{"formula": "tetragonal W-Fe-Ni compound WFeNi2", "sg": "I-4m2", "xc": "r²SCAN", "formation energy from the elements [eV per atom]": 0.10}